Calculated properties

Compound  Space group  System  Functional  Remark  Result  experimental value
HfSi2C2Sn  Imm2  -  r2SCAN  -  density ρ 7.031 g cm⁻³; nearest-neighbor distance averaged over all atoms 2.114 Å; lattice parameter along the a axis 3.111 Å; b-axis lattice constant 10.97 Å; cell length c 5.221 Å; ⟨d⟩ from the Hf site to its 2 NNs 2.375 Å  -
InGaPAs  R3m  under biaxial strain of -1.5% in the (0001) plane  PBE  without LO-TO splitting  highest optical phonon frequency at Γ 330 1/cm  -
Cu2ZnTiS4  I-42m  -  r2SCAN  without LO-TO splitting  highest optical phonon frequency at Γ 411 1/cm  -
rutile TiO2  P42/mnm  +2.4% uniaxial strain along [001]  GW (G0W0 from PBE)  -  computed band gap Eg 2.91 eV  unstrained TiO2 (rutile, P42/mnm): band gap 3.03 eV (direct forbidden)